Simulation summary

- ordered CaSn0.5Si0.5O3 (space group #12): rigid-ion Morse (force field) B_0 173 GPa
- Ir2PtAl2Co (space group I4/mmm): PET-OMat-S (machine-learned potential) B_0 209 GPa
- Pb4SeS3 (space group Cmmm): r²SCAN B_0 56 GPa
- LaPdSi (space group #198): GGA-PBEsol B_0 99 GPa
- Sr4RhPt (space group #15): SevenNet-l3i5 (machine-learned potential) B_0 27 GPa
- Ca2HFBrCl (space group I212121): SevenNet-0+D3(BJ) (machine-learned potential) (remark: doubtful: it relaxed to a cell whose proportions differ from the given one's by over 8%) B_0 45 GPa
- ordered K0.5Rb2.5AuBr2 (space group #12): MACE-MPA-0 (machine-learned potential) B_0 13 GPa
- zinc tantalate (space group #5): GGA-PBEsol B_0 109 GPa
- ordered Zr0.5Ti0.5V2N (space group #74): PET-OMat-S (machine-learned potential) B_0 192 GPa
- Pt4NiCu4 (space group #139): r²SCAN B_0 214 GPa
- Sc4PdIn3 (space group P4/mmm): HISS B_0 81 GPa
- Ta2MnFe7Cd2 (space group #6): MACE-MPA-0 (machine-learned potential) B_0 181 GPa
- CaGaBSnO6 (space group #146): LDA B_0 113 GPa
- CaZn2TeO6 (space group R3): SevenNet-0 (machine-learned potential) B_0 125 GPa
- Y2RhPd (space group #139): GGA-PBEsol B_0 110 GPa
- Li3AlGa2O6 (space group #8): GGA-PBEsol B_0 88 GPa
- ZrTi3Ge2 (space group Fmm2): GGA-PBEsol (remark: doubtful: it relaxed to a cell whose proportions differ from the given one's by over 8%) B_0 135 GPa
- SrMoF6 (space group #148): GGA-PBEsol B_0 42 GPa
- AlGa3TeS2Se (space group Cm): PET-OMAD-S+D3(BJ) (machine-learned potential) B_0 34 GPa
- YScTi2O7 (space group #5): SevenNet-0 (machine-learned potential) B_0 122 GPa
- GaB5N6 (space group #189): vdW-DF3-opt2 B_0 131 GPa
- ordered Rb0.25K0.75GaH (space group #6): SevenNet-l3i5+D3(BJ) (machine-learned potential) B_0 32 GPa
- Au3TaSe3S (space group R3m): r²SCAN B_0 34 GPa
- In10N2As5PSb2 (space group #6): PET-OMAD-S (machine-learned potential) B_0 57 GPa